Q: What does HSE06 hybrid DFT give for AgCu2AsTe4 [#121]?
A: The calculated smallest direct gap is 0.12 eV and the bandgap calculated with spin–orbit coupling (SOC) is 0.00 eV.

Task: estimate the HSE06 hybrid DFT result for C12H21NO2 [#9].
Answer: calculated smallest direct gap 7.21 eV and bandgap calculated with spin–orbit coupling (SOC) 7.21 eV

Task: estimate the HSE06 hybrid DFT result for KNaFe2Br8 [#147].
Answer: calculated smallest direct gap 3.13 eV

Q: What does r²SCAN+U give for NiTi2(PO4)3 [R-3c]?
A: The calculated smallest direct gap is 0.27 eV.

Task: estimate the HSE06 hybrid DFT result for Pb7TeO13 [R3m].
Answer: calculated smallest direct gap 2.40 eV, bandgap calculated with spin–orbit coupling (SOC) 2.09 eV and calculated minimum vertical band gap in the presence of SOC 2.35 eV

Task: estimate the GW (G₀W₀@r²SCAN) result for ZrMo2O8 [Pmn21].
Answer: calculated smallest direct gap 5.58 eV, VBM quasiparticle weight Z 0.74, spectral weight of the quasiparticle peak at the CBM 0.79, bandgap calculated with spin–orbit coupling (SOC) 5.43 eV and calculated minimum vertical band gap in the presence of SOC 5.58 eV

Q: What does HSE06 hybrid DFT give for NaNpTe2O8 [P-1]?
A: The calculated smallest direct gap is 2.25 eV, the bandgap calculated with spin–orbit coupling (SOC) is 2.04 eV and the calculated minimum vertical band gap in the presence of SOC is 2.07 eV.

Task: estimate the HSE06 hybrid DFT result for Cs2ReI2Cl4 [#139].
Answer: calculated smallest direct gap 2.90 eV

Q: What does HSE06 hybrid DFT give for Fe(TeO3)F [#14]?
A: The calculated smallest direct gap is 3.71 eV and the bandgap calculated with spin–orbit coupling (SOC) is 3.61 eV.

Q: What does GW (G₀W₀@r²SCAN) give for BaLa2PtO5 [P4/mbm]?
A: The calculated smallest direct gap is 4.24 eV, the VBM quasiparticle weight Z is 0.76, the spectral weight of the quasiparticle peak at the CBM is 0.82, the bandgap calculated with spin–orbit coupling (SOC) is 3.83 eV and the calculated minimum vertical band gap in the presence of SOC is 3.97 eV.

Task: estimate the HSE06 hybrid DFT result for Zn3CrN4 [#31].
Answer: calculated smallest direct gap 2.56 eV and bandgap calculated with spin–orbit coupling (SOC) 2.12 eV

Task: estimate the HSE06 hybrid DFT result for K3LiSiO4 [#14].
Answer: calculated smallest direct gap 5.53 eV and bandgap calculated with spin–orbit coupling (SOC) 5.53 eV